Q: What does rev-vdW-DF2 give for CO$_2$ dissociation to CO + O on Ir(111) with 7.8 preadsorbed CO per nm² (lateral cell area: 1.03 nm²) (remark: the layer rearranges into a higher form than its reference, and a lower one may exist)?
A: The transition-state C–O bond length for the bond being broken is 1.83 Å, the absolute value of the transition-state imaginary frequency, frozen slab is 399 cm⁻¹, the q$_{Bader}$(ads) at the TS is -0.74 e and the ZPE correction to E$_a$,fwd is -0.07 eV.